DFT results

methylated a-SiO2 (SiOCH model) with 2.8 Si-CH3 and 1.4 OH per nm², tricarbonyl(trimethylenemethane)ruthenium adsorbed on a full inhibitor layer of (dimethylamino)dimethyl(octyl)silane (bound by SiMe2(nOct)(NMe2) + H* → SiC10H23* + C2H7N; 0.7 per nm²), 1.45 nm² surface unit cell, gas-phase pressure of 10 Pa by transition-state theory on r2SCAN+rVV10 (remark: not checked against measurements; one patch of a glass that a learned potential made; the slab may have a lower form; with estimated vibrations) => log10 of the equilibrium fractional coverage of the molecular (non-dissociated) precursor state at 250 °C, ignoring its reactions -9.4
amorphous Si3N4 surface with 4.3 NH2 nm⁻² and 4.3 NH nm⁻², tetrakis(dimethylamido)hafnium adsorbed on a full inhibitor layer of CF3COOH (bound by CF3COOH + NH2* → C2O2F3* + NH3; 3.4 per nm²), 1.16 nm² surface unit cell, gas-phase pressure of 10 Pa by transition-state theory on optB88-vdW//r2SCAN+rVV10 (remark: not checked against measurements; one patch of a glass that a learned potential made; the slab has a lower form; with estimated vibrations) => log10 of the equilibrium fractional coverage of the molecular (non-dissociated) precursor state at 250 °C, ignoring its reactions -5.4